compound & symmetry & system & method & remark & top zone-centre optical mode [cm⁻¹] \\
\hline
VWRhPd & Pmmm & - & DFT-HSE06 & without LO-TO splitting & 256 \\
HZnOF & Pnma & +1.5% shear strain between [100] and [010] & PET-OMat-S (machine-learned potential) & without LO-TO splitting & 3532 \\
GaAl₂N₃ & P4/nmm & P = 20 GPa & DFT-PBEsol & without LO-TO splitting & 855 \\
InSn3 & I4/mmm & - & MACE-MPA-0 (machine-learned potential) & without LO-TO splitting & 96 \\
CdPtH₆ & R3̄ & using the PdPtH₆ cell parameters & DFT-PBEsol & without LO-TO splitting & 2129 \\
Na2N2C2SO & Pm & - & rVV10 & without LO-TO splitting & 2170 \\
Mg2AuAs & Fm-3m & - & DFT-PBEsol & without LO-TO splitting & 225 \\
SnGe₉ & Cm & - & DFT-PBEsol & without LO-TO splitting & 279 \\
BaCdB₂O₅ & C2 & - & SevenNet-0 (machine-learned potential) & without LO-TO splitting & 1264 \\
Ca₂PH & P3̄m1 & - & DFT (LDA) & without LO-TO splitting & 549 \\
Na₂PbI₄ & Cmmm & (001) biaxial strain, ε = -2.4% & DFT-PBEsol & without LO-TO splitting & 157 \\
CsRbPb2STe2 & Cm & +5.4% shear strain between [001] and [010] & DFT-r2SCAN & without LO-TO splitting & 228 \\
AuInBi & P6₃mc & - & DFT-r2SCAN & without LO-TO splitting & 121 \\
Sb₃GaN₂As₂ & Cmm2 & using the In₃GaN₂As₂ cell parameters & DFT-PBEsol & without LO-TO splitting & 613 \\
Na₂Rh & Fm3̄m & P = 2 GPa & CHGNet 0.3.0 (machine-learned potential) & without LO-TO splitting & 182 \\
ZrRuAg2 & I4/mmm & - & DFT-r2SCAN & without LO-TO splitting & 205 \\